{"compound": "MgGaAlSe2Te2", "space_group": "P1", "system": "S substituting for Se (site 2 of 2), 10% S", "method": "HSE06", "computed max. energy gap near EF [eV]": 2.575, "computed HOMO-LUMO energy gap ΔEHL [eV]": 2.575}